Calculated properties

We ran B2GP-PLYP-D3(BJ)//ωB97X-D3(BJ) on the gas-phase dissociative ionization e⁻ + CH2(SiMe3)2 → CH2SiMe3⁺ (rearranged) + SiMe3 + 2 e⁻ (parent molecule: bis(trimethylsilyl)methane) (remark: not checked against measurements) and found that its 0 K thermochemical limit for the reaction is 10.35 eV.
We ran RPA@PBEsol//r2SCAN+rVV10 on AlCl3 adsorbed on Ge(100)-(2×1), with one H on each dimer atom (coverage 0.78 per nm², intact) (remark: not checked against measurements; counts from the monomer, though the vapour can be largely dimers) and found that its E_slab+ads − E_slab − E_ads,free is -0.75 eV.
When gaseous InCl2(OMe)⁺ (doublet, cation of: dichloro(methoxo)indium) is calculated with ωB97X-D3(BJ), the zero-point vibrational energy (ZPVE) is 1.110 eV, the lowest vibrational frequency in the harmonic approximation is 29 cm^-1 and the highest harmonic vibrational frequency is 3164 cm^-1.
We ran PBE0-D3(BJ)//ωB97X-D3(BJ) on the gas-phase dissociative ionization e⁻ + ZrF4(PMe3) → ZrF4⁺ + PMe3 + 2 e⁻ (remark: not checked against measurements) and found that its 0 K thermochemical limit for the reaction is 14.53 eV.
We ran ωB97X-D3(BJ) on gaseous MoCl3(OMe)⁻ (quartet, anion of: trichloro(methoxo)molybdenum) and found that its largest chlorine–molybdenum–oxygen bond angle is 124 deg.
We ran scalar-relativistic Hartree-Fock on the lithium–osmium neutral-atom pair in isolation (lowest potential curve found, separated-atom asymptote set to zero) (remark: not checked against measurements; lacks spin-orbit coupling, which matters here) and found that its interatomic potential at 0.7 Å is 125.1 eV, its interatomic potential at 0.8 Å is 76.60 eV, its interatomic potential at 0.9 Å is 47.67 eV, its interatomic potential at 1 Å is 30.25 eV, its interatomic potential at 1.1 Å is 19.83 eV and its interatomic potential at 1.2 Å is 13.31 eV.
We ran PBEsol on r2SCAN+rVV10 geometries on a free-standing (001) slab of tetragonal (P42/nmc) Hf0.5Zr0.5O2 with 6 cation layers (Miller indices referred to a 3.6 × 3.6 × 5.2 Å cell, alternating Hf and Zr planes, 1×2 supercell, clean surfaces) (remark: not checked against measurements; it may have no barrier to the lower form; only metastable) and found that its specific surface energy (mean of both faces) is 1.40 J m⁻², its total energy relative to the bulk m-phase (P21/c) is 478.5 meV per cation and its vacuum-level difference ΔE_vac between the two sides (absolute value) is 0.00 eV.
We ran DD-r2SCAN on a defect pair of a H interstitial and As at the N position (H_i–As_N) in gallium nitride (GaN) (overall spin moment 1 μB when the defect charge is 0, 0 μB when it is -1, metastable arrangement when it is 0) (remark: one charge is never the lowest (negative U); such values missed their lab check) and found that its vertical PL energy, conduction band electron captured by the defect at q = 0 is 0.84 eV, its vertical optical transition energy for electron ionization at q = -1 is 2.33 eV, its Eem^vert (h⁺ capture, initial q = -1) is 1.36 eV and its vertical optical transition energy for hole ionization at q = 0 is 2.85 eV.
We ran r2SCAN-D4//ωB97X-D3(BJ) on e + H2SO4 → H + HOSO3+ + 2e (dissociative ionization, gas phase) (parent molecule: sulfuric acid) (remark: not checked against measurements) and found that its 0 K thermochemical limit for the reaction is 16.25 eV.
We ran ωB97X-D3(BJ) on the encounter complex in the gas-phase silyl-transfer reaction between GaF3 and SiH2Cl2 yielding Ga(SiHCl2)F2 and HF (singlet spin state) and found that its S_rel (298 K, 1 bar, separated reactants as zero) is -145.8 J/(mol K), its gallium–chlorine interatomic distance for the additional bond joining the reactants is 2.42 Å, its Mayer bond order of the additional Ga–Cl bond between the two reactants is 0.41 and its Hirshfeld charge of the first reactant fragment is -0.23 e.
We ran scalar-relativistic ωB97M-V on the sodium–arsenic neutral-atom pair in isolation (lowest electronic state found, unrestricted calculation) (remark: unlike r2SCAN's) and found that its 2M_S at R = 1.6 Å is 0.00.
When solid Fe(C6H5O)(C5H5) (C6H5O has SMILES [O-]C=C1C=CC=C1) (molecular crystal, P212121, Z = 4 (primitive cell)) is calculated with rev-vdW-DF2, the ρ_calc is 1.674 g/cm^3, the min(a, b, c) is 7.637 Å, the intermediate lattice parameter is 10.176 Å, the longest lattice parameter is 10.927 Å and the lowest optical phonon frequency ω_opt(Γ) is 32 cm^-1.
We ran ωB97X-D3(BJ) on the pre-reactive complex for HfCl4 + SiH(OSiH3)3 → Hf(Si(OSiH3)3)Cl3 + HCl (gas phase) (singlet; second reactant: a molecular model of a hydride; surface modeled: silica) and found that its length of the Hf–Cl bond that is cleaved in the reaction is 2.40 Å, its Mayer bond index of the Hf-Cl bond that the reaction cleaves is 1.03, its length of the H–Si bond that is cleaved in the reaction is 1.46 Å, its Mayer bond index of the H-Si bond that the reaction cleaves is 1.01, its Hf–Si distance (bond formed in the reaction) is 3.06 Å and its Mayer bond order of the new Hf–Si bond made by the reaction is 0.04.
When TiBr4* → TiBr3* + Br* on the Si/Ti-terminated C54-TiSi2(131) surface (lattice parameters a < b < c) is calculated with harmonic transition-state theory on RPBE//rev-vdW-DF2 (remark: it probably has a faster way to split), the log10 k_fwd (s⁻¹) at 200 °C is 11.6, the log10 k_fwd (s⁻¹) at 300 °C is 11.8, the log10 k_fwd (s⁻¹) at 400 °C is 11.9, the log10 kb (s⁻¹ per site, unit coverages) at 300 °C is 0.0 and the reactive sticking coefficient at 300 °C (log10) is 0.0.
When gaseous Si(tBu)F2⁻ (singlet, anion of: (tert-butyl)difluorosilicon) is calculated with ωB97X-D3(BJ), the zero-point vibrational energy (ZPVE) is 3.422 eV.
When a defect pair of a H interstitial and Sn at the Si position (H_i–Sn_Si) in alpha-quartz silica in P3221 (charge 0, spin 1/2, about C1 symmetry, nucleus: H with 1 O at 0.97 Å, part of the defect, 2.72 Å from the atom with the most spin) is calculated with DD-PBE0 on HSE06 geometries, the ¹H Fermi contact coupling is 0.24 MHz, the electron–nuclear dipolar coupling A_dip of ¹H (A∥ = A_iso + 2A_dip) is 1.64 MHz and the spin-up minus spin-down electron count in the atom's Voronoi cell is 0.001 electrons.
When (cyclopentadienyl)tris(dimethylamido)hafnium adsorbed on a full inhibitor layer of CF3COOH (bound by CF3COOH → C2O2F3* + ½ H2; 6.3 per nm²) on clean Ru(0001) surface (1.57 nm² of surface per supercell) is calculated with r2SCAN+rVV10 (remark: the adsorbed precursor is ionized, so this holds only at about one per cell), the closest H···F contact, H of the molecule to F of an inhibitor is 2.48 Å, the vertical position of the precursor's Hf atom relative to the topmost non-hydrogen atom of the unperturbed layer, positive above is 4.1 Å and the sum of the Bader net atomic charges over the adsorbed molecule is 0.42 e.
We ran ωB97M-V/SMD//B3LYP-D4 with 12 explicit outer waters on [Ni(C2H8N2)2(H2O)2]²⁺ in aqueous solution (octahedral, triplet, ligand bound by 4 amine N; ligand, in any protonation state: ethylenediamine) and found that its net intrinsic atomic orbital charge of the outer-sphere water molecules is 0.20 e.
We ran r2SCAN meta-GGA on As at the Dy position (AsDy) in bixbyite dysprosium oxide (Wyckoff 8a site, 6-fold coordinated by O, mean neighbour distance 2.28 Å) and found that its net atomic charge of As from Bader analysis, defect charge state +2 is 2.71 e, its net atomic charge of As from Bader analysis, defect charge state 0 is 1.77 e and its net atomic charge of As from Bader analysis, defect charge state -2 is 0.52 e.
We ran r2SCAN meta-GGA on an H atom (of a hydroxyl; nearest O at 1.011 and 1.57 Å; its O has Zn at 2.01 Å (which has 4 O), Zn at 2.12 Å (4 O), In at 2.14 Å (5 O)) at interstitial H (charge +1; as a hydroxyl; nearest metals Zn at 2.3 Å, Zn at 2.4 Å, Zn at 2.4 Å, In at 2.5 Å and Zn at 2.6 Å) in amorphous mixed oxide of indium, gallium and zinc in the atomic proportions 1:1:4 (remark: such values missed their lab check, which had only other elements; a learned potential made the glass; includes a lasting rearrangement of the glass) and found that its ²H C_Q is 0.165 MHz and its electric field gradient asymmetry parameter is 0.06.
We ran r2SCAN meta-GGA on the intrinsic-type stacking fault on the (111) plane of aluminum arsenide (AlAs) in F-43m (short repeat cell) and found that its dilatation normal to the fault plane is 0.023 Å.
When a surface N atom (bonded to H and 3 Al; 0.1 Å above the adsorbate-free surface's top heavy atom) beside reacted acetylacetone (enol) (split into C5H7O2 (on Al and N) and H (on N)) on bare AlN(10-10) surface (adsorbed at an areal density of 1.08/nm²) is calculated with HSE06 ΔSCF on r2SCAN+rVV10 geometries (remark: its lab check passed, but had no case like this; other products may be lower), the nitrogen 1s ionisation energy referred to the adsorbate-free surface's vacuum level after calibration against a single measured line is 402.32 eV and the N 1s binding energy shift relative to the substrate peak is 1.20 eV.
We ran transition-state theory on r2SCAN+rVV10 on the reaction O-H* + Ru(tmm)(CO)3 → O-Ru(CO)3(tmm·H)* (Ru(tmm)(CO)3 = tricarbonyl(trimethylenemethane)ruthenium) at a full inhibitor layer of trimethoxy(propyl)silane (bound by Si(nPr)(OMe)3 + H* → SiC5H13O2* + CH4O; 2.0 per nm²) on OH-terminated amorphous TiO2 (4.1 OH nm⁻²) (A = 1.46 nm², P = 10 Pa) (remark: not checked against measurements; one patch of a glass that a learned potential made; with estimated vibrations) and found that its log10 of the first-order pre-exponential factor for reaction of the adsorbed species in s⁻¹ at 250 °C is 12.7 and its lg(k/s⁻¹) for the reaction starting from the adsorbed state, 250 °C is -7.4.
When the gas-phase dissociative ionization e⁻ + BH2Me → BH2 + CH3⁺ + 2 e⁻ is calculated with r2SCAN-D4//ωB97X-D3(BJ) (remark: not checked against measurements), the 0 K thermochemical limit for the reaction is 14.36 eV.
When the reaction Si-O + H2 → Si-H + H-O of one molecule with one Si-O bond in Si32P4O74 supercell representing PSG with Si/P = 8 (one site picked for a low-lying product, d(Si–O) = 1.63 Å, ∠Si–O–Si = 156°, attacked Si bound to 4 O, leaving O to 2 Si) is calculated with PBE0-D3(BJ) on r2SCAN+rVV10 geometries (remark: not checked against measurements; the glass is a bond-switching model), the E(pre-reaction complex) − E(empty glass) − E(free molecule) is 0.21 eV.
When the etch step *AuF + *F → AuF2(g) (the Au is an adatom, and takes F from the terrace) on Au(111) + 7.7 F nm⁻² (terrace) (periodic surface cell, 1.16 nm² in area) is calculated with r2SCAN+rVV10 (remark: the initial surface has a lower form; the open-shell product is less sure), the ZPE(separated products) − ZPE(reactants) is 0.00 eV.
When a substitutional Ge impurity at a lattice site 1.2 Å beneath the (110) surface of Cu is calculated with RPBE on rescaled rev-vdW-DF2 geometries (remark: the same calculation in rev-vdW-DF2 missed its lab check on pure metals), the substitution energy of Ge for Cu relative to bulk Ge and bulk Cu is -0.14 eV and the energy change on moving the impurity to this site from an equivalent site 3.7 Å below the surface is -0.21 eV.
When a defect pair of a Fe interstitial and a substitutional Zn atom (Fe_i–Zn_Si) in silicon (Si) (charge 0, spin 2, about Cs symmetry, nucleus: Si with 4 Si at 2.36 to 2.41 Å and 1 Fe at 2.75 Å, 2.75 Å from the atom with the most spin) is calculated with PBEsol on HSE06 geometries, the spin-up minus spin-down electron count in the atom's Voronoi cell is 0.034 electrons.
We ran optB88-vdW//rev-vdW-DF2 on the reaction CO* → C* + O* on Rh(111) (remark: not checked against measurements) and found that its energy of reaction with all species adsorbed separately is 1.00 eV.
When the reaction Li(py)* + F* → Li vacancy + LiF(py)(g) (py = pyridine) at a top Li atom (originally bonded to 5 F) on (100) facet of LiF (periodic surface cell, 1.18 nm² in area) is calculated with rev-vdW-DF2//r2SCAN+rVV10 (remark: not checked against measurements), the desorption energy of the volatile etch product is 3.30 eV.
When the reaction [C5H7O2]* + Ru(PhEt)(Et-chd) → [C5H7O2]Ru(PhEt)* + Et-chd (Ru(PhEt)(Et-chd) = (1-ethyl-1,4-cyclohexadiene)(ethylbenzene)ruthenium) at a full inhibitor layer of acetylacetone (enol) (bound by Hacac → C5H7O2* + ½ H2; 3.4 per nm²), less one molecule per cell, on bare TiN(100) surface (A = 1.78 nm², P = 10 Pa) is calculated with transition-state theory on rev-vdW-DF2//r2SCAN+rVV10 (remark: not checked against measurements; a higher saddle may lie on the way; from a constrained structure, not a true saddle; its electronic state is in doubt; with estimated vibrations), the Arrhenius Ea of the reaction from the adsorbed state at 250 °C is 2.42 eV and the lg(k/s⁻¹) for the reaction starting from the adsorbed state, 250 °C is -9.4.
We ran r2SCAN + Landauer transport on the CsCl-type RuAl(110) / one sheet of h-BN / CsCl-type RuAl(110) junction (listed from the bottom up, matched at 5:12:5 surface cells, strained by up to 1.4%, each crystal's close-packed rows turned from the last one's by 5° then 5°, taking the sheet's zigzag rows) (remark: this method missed its lab check on sharp joins of pure metals; an idealized interface; a layer is distorted or partly rebuilt) and found that its resistance-area product is 6.59 fΩ m², its electron reflection coefficient R (mean) is 90.0 % and its Landauer conductance per unit area is 0.1365 ×10¹⁵ S/m².